Simulation summary

GGA-PBEsol run on tetragonal Ti₂NiSi [P4/mmm, No. 123] finished: density of states within about 0.2 eV of the Fermi level = 1.074 states/eV per atom, mean Fermi velocity = 2.802 10⁵ m/s, shear modulus (Hill average) = 40.77 GPa, Young's modulus (Hill average) = 113.0 GPa, elastic constant C11 = 189.8 GPa, elastic constant C12 = 140.1 GPa
HISS+SOC run on orthorhombic WMoRu₅Cu [Amm2, No. 38], lattice parameters set to WMoRu₅Ag values finished: density of states within about 0.2 eV of the Fermi level = 0.490 states/eV per atom